Computed values

At the PBE+U level, cubic LiCrO<sub>2</sub> (Fd-3m) shows an enthalpy of formation of -2.37 eV atom⁻¹.

According to r²SCAN, cubic VBe<sub>2</sub> (Fd-3m) has a shear elastic modulus of 146.5 GPa and a Young modulus of 337 GPa.